Computed values

| compound | symmetry | system | method | remark | result |
|---|---|---|---|---|---|
| rutile MgF2 | P42/mnm | interstitial Cl | r²SCAN | the spin is unsure; a lower state may be missing | unpaired electrons (charge +1) 0.0; unpaired electrons (charge -1) 0.0 |
| monoclinic CuAl | C2/m, no. 12 | Ni at the Al position, the 2d Al site, cell with β = 125° | r2SCAN + defect scattering theory | not checked against measurements | residual resistivity in the dilute limit (averaged over directions) 6.98 μΩ cm per at.%; residual resistivity in the dilute limit (along a) 8.37 μΩ cm per at.%; residual resistivity in the dilute limit (along b) 6.03 μΩ cm per at.%; residual resistivity in the dilute limit (along c) 5.33 μΩ cm per at.% |
| low-density amorphous structure of InGaZnO4 at 4.75 grams per cubic centimetre | - | O atom (of a hydroxyl; neighbours In at 2.23 Å (which has 5 O), In at 2.26 Å (5 O), Zn at 2.37 Å (4 O); H at 0.966 Å; 0.97 Å from the defect) at interstitial H (charge +1; as a hydroxyl; nearest metals In at 2.7 Å, In at 2.8 Å, Zn at 2.9 Å, In at 3.2 Å and In at 3.6 Å) | LAK on r2SCAN geometries | such values missed their lab check; a learned potential made the glass; includes a lasting rearrangement of the glass | quadrupole coupling C_Q of ¹⁷O -6.93 MHz; field-gradient asymmetry η 0.39 |
| Si–Si acid hydrolysis of SiH(SiH3)2-SiH3 (silicon cluster model, aqueous, with H3O⁺) | - | 3 further explicit waters, etchant at 1 mol/L, direct path with no adduct | ωB97M-V/C-PCM//B3LYP-D4 | this method missed its lab check; probably too high, as the hydronium must stay beside the bond | Gibbs energy of the reactant complex relative to the separated reactants (25 °C) 39.7 kJ/mol; Gibbs energy of the transition state relative to the separated reactants (Si-O forms, Si-Si breaks and 2 H transfers, 25 °C) 200.2 kJ/mol; Gibbs energy of the product complex relative to the separated reactants (25 °C) 1.9 kJ/mol |
| gas-phase DI process e⁻ + Ru(CO)(PF3) → 2e⁻ + Ru(CO)⁺ + PF3 | - | - | PBE0-D3(BJ)//ωB97X-D3(BJ) | not checked against measurements; a ground state's spin is unsure | thermochemical threshold energy at 0 K 9.26 eV |
| ZrSi | Cmcm | randomly placed Zr vacancies, 6.2 per 100 lattice sites, or 12% of the Zr sites | GGA-PBEsol | - | density 5.23 g/cm³; volume change from the perfect crystal with as many sites (uncertain by 0.5 points or more) -0.9 % |
| substitutional N on the O site in amorphous In-Zn-O (In:Zn = 2:1) | - | at an O site originally bonded to Zn at 1.94 Å, Zn at 2.03 Å, In at 2.19 Å, In at 2.20 Å, Fermi level at the conduction band minimum, against ½N2 and ½O2 | HSE06 (relaxed in HSE06) | a learned potential made the glass; not checked against measurements, and a related check on crystals missed; one site in one model; the glass itself moved as HSE06 relaxed it | formation energy (charge +1) 5.25 eV; formation energy (charge -1) 4.23 eV |
| an O vacancy in a stack of amorphous SiO2 between TaN(001) electrodes with 4.0 more O per nm² | - | 8.0 Å from the electrode's outer plane at interface 2, in the amorphous SiO2, at a site bonded to 2 Si, 8.0×10¹³ per cm² | LAK | one site in one model; unstable Bader basins | number of Bader electrons that the electrode gains from the defect 0.02 |